Q: What does r²SCAN+rVV10 give for Pt(111) on SrMg₂Bi₂(0001)?
A: The shortest interfacial contact distance is 2.59 Å and the interface dipole is 2.50 eV.